a-SiO₂ (4.1 OH/nm²), reaction O-[C4H12NSi]* + Hf(NEtMe)4 → O-Hf(NEtMe)3* + [C4H12NSi]NEtMe (Hf(NEtMe)4 = tetrakis(ethylmethylamido)hafnium) at a full inhibitor layer of bis(dimethylamino)dimethylsilane (bound by SiMe2(NMe2)2 + H* → SiC4H12N* + C2H7N; 2.1 per nm²), surface cell area 1.45 nm², p = 10 Pa by transition-state theory on r2SCAN+rVV10 (remark: not checked against measurements; an unconfirmed saddle; one patch of a glass that a learned potential made; the separated products may be too high; the slab has a lower form; with estimated vibrations) → log10 of the site-normalised net rate (s⁻¹) at 150 °C, parallel reactions not considered -27.4, log10 of the site-normalised net rate (s⁻¹) at 250 °C, parallel reactions not considered -23.7, log10 of the site-normalised net rate (s⁻¹) at 350 °C, parallel reactions not considered -21.2